{"formula": "As4Se3", "sg": "#166", "case": "point defect Si_{As} (3-fold site), site fraction 1/28", "xc": "DFT-LDA", "remark": "doubtful", "net spin moment of the cell [μB]": 0.000, "largest spin moment on one atom [μB]": 0.000}